Simulation summary

Crystal	Space group	System	Method	Remark	Result
fcc Ag	-	Re on a lattice site (ReAg)	r2SCAN meta-GGA	-	local moment on the solute 2.2 μB; change in the total moment from the defect 2.5 μB
molybdenum carbide MoC	P-6m2, hexagonal	vacancy-assisted Cu migration, on C's site, paired with a vacancy of C	PBEsol on r2SCAN geometries	not checked against measurements; activation energies built on it missed their lab check	migration barrier (within the (001) plane) 1.84 eV; upper bound on the migration barrier (in all three dimensions) 4.67 eV; top of the highest hop in which the guest moves (above the lowest guest-vacancy pair) 0.62 eV
free-standing Hf0.5Zr0.5O2 slab (parent phase: polar orthorhombic Pca21, orientation: (001), cation layers: 6)	-	polar axis c, Hf and Zr in alternate planes, with 1 HCl taken up on each face per 26 Å² cell, faces named by its polarization as cut	PBEsol on r2SCAN+rVV10 geometries	not checked against measurements; the film left that phase as it relaxed, and what it became depends on the search; sensitive to the arrangement of H	vacuum level at the polarization's positive face minus that at its negative face 0.00 eV
bare W(110)	-	ZrCl4 adsorbed on a full inhibitor layer of aniline (bound by aniline → C6H6N* + ½ H2; 2.0 per nm²), less one molecule per cell,, 1.48 nm² cell	r2SCAN+rVV10	not checked against measurements	molecular adsorption energy (negative if bound) -3.83 eV
the gas-phase reaction Te(tBu)2 → Te(tBu) + tBu	-	-	r2SCAN-D4//PBE0-D3(BJ)	spin-orbit coupling is treated only roughly	bond dissociation enthalpy at 298 K 164.0 kJ/mol
layered hexagonal (held flat) Al0.83Sc0.17N with La on 8.33% of the cation sites	-	stress-free, one quasi-random Al36Sc8La4N48 cell	HSE06 on r2SCAN+rVV10 geometries	not checked against measurements	highest filled level relative to the wurtzite phase's (aligned at the anions) 0.66 eV; lowest empty level relative to the wurtzite phase's (aligned at the anions) -0.39 eV
Ta substituting for one Mo atom 2.3 Å beneath the stepped Mo(321) surface	-	-	rev-vdW-DF2	this method missed its lab check on pure metals	substitution energy (Ta taken from solid Ta, Mo returned to solid Mo) -0.51 eV; segregation energy (from the like site 4.0 Å deep, negative if this site is favored) -0.02 eV
indium gallium zinc oxide InGaZnO4	P2/m, monoclinic	N–Si complex (NO–SiGa), with its cations ordered, in its lowest form at each charge	r2SCAN meta-GGA	not checked against measurements	lowest principal value of the elastic dipole (positive if it expands the crystal) (charge 0) -6.7 eV; middle principal value of the elastic dipole (positive if it expands the crystal) (charge 0) -4.1 eV; highest principal value of the elastic dipole (positive if it expands the crystal) (charge 0) -0.5 eV
SiF + F⁺ + 2e⁻ channel in the electron ionization of gas-phase SiF2	-	-	CCSD(T)//ωB97X-D3(BJ)	not checked against measurements	thermochemical threshold energy at 0 K 23.95 eV
amorphous In-Ga-Zn oxide (In:Ga:Zn = 1:3:2)	-	In atom (bonded to 5 O at 2.05 to 2.32 Å), defect-free, quenched sample 5	LAK on r2SCAN geometries	such values missed their lab check, which had only other elements; a learned potential made the glass	quadrupole coupling C_Q of ¹¹⁵In 251 MHz
O substituting for S in free-standing monolayer 1T-SnS2	-	-	HSE06 hybrid DFT	not checked against measurements	formation energy when neutral (from O2 gas and α-S) -1.25 eV
SiO2 on (001) silicon (model 3)	-	Si dangling bond (backed by three Si, a centre of the Pb family) near the interface, 0.9 Å into the Si from interface 1	TASK	one site in one model; the same calculation in HSE06 failed its lab check	effective correlation energy U (charge 0) 0.88 eV
clean α-Al2O3(0001) surface	-	N atom (bonded to H, N and C; donating an H bond to O) of intact adsorbed benzotriazole, coverage 0.73 per nm²	r2SCAN ΔSCF on r2SCAN+rVV10 geometries	its lab check passed, but had no case like this	core-level N 1s binding energy (from the vacuum level of the adsorbate-free surface, calibrated to one measured line) 405.87 eV
the reaction TiBr3* → TiBr2* + Br* on Al-terminated γ-TiAl(110)	-	-	RPBE//rev-vdW-DF2	may include the slab's own magnetism	activation barrier from the adsorbed reactant 0.23 eV
the reaction RuO2* → RuO* + O* on Ru(10-15)	-	-	optB88-vdW//rev-vdW-DF2	this method puts whole depositions too far uphill	reaction energy (each species adsorbed separately) -0.56 eV
amorphous mixed oxide of indium, gallium and zinc in the atomic proportions 4:1:1	-	O atom (bonded to 3 In and 1 Ga at 1.89 to 2.40 Å), defect-free, quenched sample 4	r2SCAN with semicore states	such values missed their lab check; a learned potential made the glass	quadrupole coupling C_Q of ¹⁷O -1.73 MHz
reaction Co(iPr-amd)2* → Co(CH3CH(CH2)NC(CH3)NCH(CH3)CH3)(iPr-amd)* + H* on Co/Si-terminated CoSi(100)	-	iPr-amd: N,N'-diisopropylacetamidinate	harmonic transition-state theory on RPBE//rev-vdW-DF2	may be bound too weakly, as this method favours another spin; the barrier may be too low, as DFT didn't follow the whole path	log10 of the backward rate constant in s⁻¹ (300 °C, per site at unit coverages) 8.0; log10 of the reaction probability per collision from the gas (300 °C) -13.7
LiMg2Tl	Fm-3m	r2SCAN structure	PBEsol + Boltzmann transport with a constant mean free path	not checked against measurements; the lattice has imaginary phonons at 295 K in one or more functionals	transverse orbital magnetoresistance Δρ/ρ (averaged over three axes, with field times mean free path at 100 T nm) 2.6 %; transverse orbital magnetoresistance Δρ/ρ (averaged over three axes, with field times mean free path at 1000 T nm) 78 %; longitudinal orbital magnetoresistance Δρ/ρ (averaged over three axes, with field times mean free path at 100 T nm) 1.7 %; longitudinal orbital magnetoresistance Δρ/ρ (averaged over three axes, with field times mean free path at 1000 T nm) 32 %
Si(111), with one H on each top Si atom	-	etch step (*Si)GeCl3 + Cl(g) → *Si• + GeCl4(g) (Cl• breaking the last Ge-Si back bond, from the Ge side), 1.15 nm² cell	rev-vdW-DF2//r2SCAN+rVV10	not checked against measurements; without the halogen atom's spin-orbit coupling	adsorption energy before reaction (negative if bound) -0.39 eV; reaction energy (from the separated reactants to the separated products) -0.84 eV
m-HfO2	-	Hf-site Ir (IrHf), net spin 1 μB at charge -2 and 0 μB at charge -3	DD-r2SCAN	one charge is never the lowest (negative U); such values missed their lab check	emission width at 0 K (electron capture at charge -2) 0.49 eV
RhCl(CO)2* dissociation into RhCl(CO)* and CO* on Cl-precovered Rh(111) (6.0 Cl/nm²)	-	1.01 nm² cell	optB88-vdW//rev-vdW-DF2	the same calculation in rev-vdW-DF2 missed its lab check on clean surfaces' barriers; an adsorbed state may be short-lived	activation barrier from the adsorbed reactant 0.50 eV
Pd15P2	R-3	r2SCAN structure	r2SCAN + Boltzmann transport with a constant mean free path	this method missed its lab check; the mean Hall coefficient's sign depends on the scattering that is assumed; the bands' parts of the mean Hall coefficient nearly cancel, so unequal scattering could change even its sign	ordinary weak-field Hall coefficient at 295 K (negative if electron-like) (field along a) 0.955 ×10⁻¹⁰ m³/C; ordinary weak-field Hall coefficient at 295 K (negative if electron-like) (field along c) -1.51 ×10⁻¹⁰ m³/C; ordinary weak-field Hall coefficient at 295 K (negative if electron-like) (averaged over directions) 0.132 ×10⁻¹⁰ m³/C
the (31-43) twin boundary in hcp Hf	-	-	PBEsol + spin-orbit coupling + Landauer transport	the same calculation in r2SCAN missed its lab check; may depend on the cell's size	specific resistance 3.06 fΩ m²; mean electron reflection probability 61.3 %; Landauer conductance per area 0.2004 ×10¹⁵ S/m²
the Σ3 (55-4)/(-1-18)[1-10] asymmetric tilt grain boundary in bcc Ta	-	-	r2SCAN + Landauer transport	this method missed its lab check	specific resistance 0.516 fΩ m²; mean electron reflection probability (incident from the (55-4) grain) 46.7 %; mean electron reflection probability (incident from the (-1-18) grain) 48.0 %; Landauer conductance per area 0.9171 ×10¹⁵ S/m²
orthorhombic Pca2₁ ZrO2	-	(011) film at -3% biaxial strain, single domain, axis 1 the long one and 3 along the polarization as counted from fluorite	GGA-PBEsol	not checked against measurements	piezoelectric constant d33,f of a clamped film (along its normal) -1.18 pm/V
AlN(10-10) with Al-NH2 and N-H surface groups, one on each top Al and N atom	-	reaction N-H* + AlBr3 → N-AlBr2* + HBr (first ligand exchange), 0.93 nm² cell	rev-vdW-DF2//r2SCAN+rVV10	r2SCAN+rVV10 missed its lab check on barriers	activation barrier (from the adsorbed state) 0.50 eV; transition-state energy (relative to the separated reactants) -1.65 eV; reverse barrier (from the adsorbed products) 0.58 eV; overall barrier (largest rise from any state to a later one, desorption included) 1.30 eV
hydroxylated (0001) surface of hexagonal La2O3 with 10.0 OH groups per nm²	-	reaction HfCl4 → HfCl3* + Cl*, 1.20 nm² cell, gas at 10 Pa	transition-state theory on HSE06-D3(BJ)//r2SCAN+rVV10	r2SCAN+rVV10 missed its lab check on sticking probabilities; includes a rearrangement of the surface; other bonds change too; the product can fall back, so it assumes a further step that takes 1 s; the slab has a lower form; the surface has many forms, and lower ones may exist	log10 of the net rate per site in s⁻¹, ignoring competing reactions (150 °C) 4.0; log10 of the net rate per site in s⁻¹, ignoring competing reactions (250 °C) 3.7; log10 of the net rate per site in s⁻¹, ignoring competing reactions (350 °C) 3.4; log10 of the net rate per site in s⁻¹, ignoring competing reactions (450 °C) 3.1
amorphous mixed oxide of indium, gallium and zinc in the atomic proportions 1:1:2	-	O atom (bonded to 1 Ga and 2 Zn at 1.84 to 1.94 Å) (the higher in coupling of 2 such), defect-free, quenched sample 6	HSE06 on r2SCAN geometries	such values missed their lab check; a learned potential made the glass	quadrupole coupling C_Q of ¹⁷O 5.63 MHz
O vacancy with extra H and F, near the a-HfO2/a-InGa3Zn2O8 interface	-	0.7 Å into the amorphous InGa3Zn2O8 from interface 1	HSE06 hybrid DFT	one site in one model; a nearby site is lower; a lower state of another sort isn't counted; a lower structure may be missing; not checked against measurements	passivation reaction energy (negative if exothermic) exchanging atoms with H2 molecules and F2 molecules (Fermi level at mid-gap of amorphous InGa3Zn2O8) -4.04 eV; passivation reaction energy (negative if exothermic) from HF (Fermi level at mid-gap of amorphous InGa3Zn2O8) -1.13 eV
gaseous Fe(NO)2⁺	-	doublet, cation of: dinitrosyliron	ωB97M-V//ωB97X-D3(BJ)	the quartet is spin-contaminated, so the true gap may differ much; spin-contaminated	electronic energy of the quartet relative to the doublet 0.40 eV
intermediate in the aqueous oxidation of the Si-Si bond of SiH2(OH)-SiH2BH3⁻ (a cluster model of boron-doped silicon) by peracetic acid	-	3 further explicit waters, etchant at 1 mol/L, multistep oxidation; at this point: adduct	B3LYP-D4/C-PCM	-	Si-Si distance (bond to the leaving group) 2.361 Å
α-quartz SiO2	P3221	interstitial Si, net spin 1 μB at charge +3 and 0 μB at charge +2	HSE06 hybrid DFT	one charge is never the lowest (negative U); an unsure charge correction; such energies were too low in their lab check	vertical emission energy if radiative (electron capture at charge +3) 4.52 eV; vertical photoionization energy (hole release from charge +3) 3.30 eV